DFT results

1. amorphous form of Ga2O3, Ga atom (bonded to 4 O; 3.51 Å from the defect) at an O vacancy (charge +2; the missing O was bonded to 4 Ga; nearest metals Ga at 2.0 Å, Ga at 2.1 Å, Ga at 2.5 Å, Ga at 2.7 Å and Ga at 3.1 Å): HSE06 on r²SCAN geometries (remark: such values missed their lab check; a learned potential made the glass) ⁷¹Ga quadrupolar coupling constant C_Q -16.3 MHz
2. non-crystalline In-Ga oxide of metal composition In:Ga = 1:5, Ga atom (bonded to 4 O at 1.82 to 1.90 Å) (the highest in coupling of 3 such), defect-free, melt-quenched sample 8: LAK on r²SCAN geometries (remark: such values missed their lab check; a learned potential made the glass) ⁷¹Ga quadrupolar coupling constant C_Q 21.6 MHz